{"compound": "SiMe4 adsorbed on Si(100)-(2×1), with one OH and one H on each dimer, and every OH on the same side of the row", "system": "coverage 0.85 per nm², intact", "method": "r2SCAN+rVV10", "nearest nonbonded approach of adsorbate C to surface H [Å]": 2.57}
{"compound": "cyclohexene adsorbed on α-cristobalite SiO2(101) with 4.9 single silanols per nm²", "system": "coverage 0.61 per nm², intact", "method": "r2SCAN+rVV10", "nearest nonbonded approach of adsorbate C to surface H [Å]": 2.12}
{"compound": "RuCp2 adsorbed on TiN(111), with a full layer of NH in the places of the next N", "system": "coverage 1.08 per nm², intact", "method": "r2SCAN+rVV10", "remark": "an idealized termination", "nearest nonbonded approach of adsorbate C to surface H [Å]": 2.49}
{"compound": "InCp adsorbed on hydroxylated wurtzite ZnO(10-10), with 3.0 terminal OH, 3.0 bridging OH and 3.0 H2O per nm²", "system": "coverage 0.75 per nm², intact", "method": "r2SCAN+rVV10", "nearest nonbonded approach of adsorbate C to surface H [Å]": 2.39, "largest Δr(In–C) upon adsorption [Å]": 0.011}
{"compound": "benzene adsorbed on hydroxylated α-Al2O3(0001), with 15.3 bridging OH per nm²", "system": "coverage 0.73 per nm², intact", "method": "r2SCAN+rVV10", "nearest nonbonded approach of adsorbate C to surface H [Å]": 2.44}
{"compound": "CO adsorbed on β-Si3N4(0001) carrying 6.0 F atoms and 6.0 NH groups per square nanometre", "system": "coverage 0.67 per nm², intact", "method": "r2SCAN+rVV10", "nearest nonbonded approach of adsorbate C to surface H [Å]": 2.69, "largest Δr(C–O) upon adsorption [Å]": -0.002}
{"compound": "CH4 adsorbed on GaN(0001), with NH2 on three in four of the top Ga atoms and NH3 on the rest", "system": "coverage 0.95 per nm², intact", "method": "r2SCAN+rVV10", "remark": "the slab has an unscreened polarization field", "nearest nonbonded approach of adsorbate C to surface H [Å]": 2.82, "largest Δr(C–H) upon adsorption [Å]": 0.002}